Simulation summary

compound, symmetry, system, functional, remark, result
orthorhombic FeNi7B4, Cmm2, -, LDA (VWN), -, density of states N(E) averaged over approximately EF ± 0.4 eV 0.713 states/eV per atom; spin polarization near EF -9.30 %; maximum local spin moment 1.416 Bohr magnetons
tetragonal RbK2P, P4/mmm, "P4/mmm ordered phase, 67% dissimilar pairs", HSE06, -, density of states N(E) averaged over approximately EF ± 0.4 eV 0.330 states/eV per atom
monoclinic Y3Sc3AsTe5, Cm, -, PBEsol, -, density of states N(E) averaged over approximately EF ± 0.4 eV 0.518 states/eV per atom
Sc8Co4SnSb3, Cm, -, PBEsol, -, density of states N(E) averaged over approximately EF ± 0.4 eV 0.495 states/eV per atom
orthorhombic Fe2Co2Pd4As3P, Fmm2, -, r²SCAN, -, density of states N(E) averaged over approximately EF ± 0.4 eV 0.744 states/eV per atom
La3Ni2S6, I4/mmm, +2.4% biaxial strain in the (001) plane, LDA, -, density of states N(E) averaged over approximately EF ± 0.4 eV 0.637 states/eV per atom
In5Al2N3Sb4, R3m, -, r²SCAN, doubtful, density of states N(E) averaged over approximately EF ± 0.4 eV 0.124 states/eV per atom
rhombohedral ordered Hf0.75Ti0.25Se2, R-3m, -, LDA, -, density of states N(E) averaged over approximately EF ± 0.4 eV 0.209 states/eV per atom
trigonal Co3Pt4Cu5, P3m1, "ε_[11-20] = +1.5%, uniaxial", r²SCAN, -, density of states N(E) averaged over approximately EF ± 0.4 eV 0.659 states/eV per atom; spin polarization near EF -30.87 %; maximum local spin moment 2.103 Bohr magnetons; E_strained − E_unstrained 2.410 meV/atom; stress along the uniaxial loading direction (positive for tension) 3.658 GPa
monoclinic Hf5PbSe8, C2/m, -1% equibiaxial strain in (100), r2SCAN+rVV10, -, density of states N(E) averaged over approximately EF ± 0.4 eV 0.401 states/eV per atom; E_strained − E_unstrained 2.132 meV/atom; avg. in-plane stress (+ = tension) -1.510 GPa
CaTiIrAl, P4/nmm, -, TASK, doubtful, density of states N(E) averaged over approximately EF ± 0.4 eV 0.288 states/eV per atom
monoclinic In4HgTe3, P2/c, -, PBEsol, -, density of states N(E) averaged over approximately EF ± 0.4 eV 0.360 states/eV per atom
tetragonal Pd3Ni3GeSi5, P4mm, "ε_[110] = -2.4%, uniaxial", r²SCAN, -, density of states N(E) averaged over approximately EF ± 0.4 eV 0.282 states/eV per atom; E_strained − E_unstrained 5.988 meV/atom; stress along the uniaxial loading direction (positive for tension) -6.040 GPa
triclinic ordered Hf2.5Zr0.5Se4, P1, -, SCAN, -, density of states N(E) averaged over approximately EF ± 0.4 eV 0.445 states/eV per atom
orthorhombic Ti3Bi2Sb, Cmcm, -, PBEsol, -, density of states N(E) averaged over approximately EF ± 0.4 eV 0.730 states/eV per atom; VRH shear modulus G 55.99 GPa; VRH-averaged elastic modulus E 140.9 GPa; Hill-averaged Poisson ratio 0.258; isotropic aggregate VP 4.351 km/s; S-wave velocity of the polycrystalline material 2.486 km/s
monoclinic Fe2RuNi2Cu, C2, uud spin arrangement, HSE06, -, density of states N(E) averaged over approximately EF ± 0.4 eV 0.380 states/eV per atom; spin polarization near EF -3.33 %; maximum local spin moment 3.376 Bohr magnetons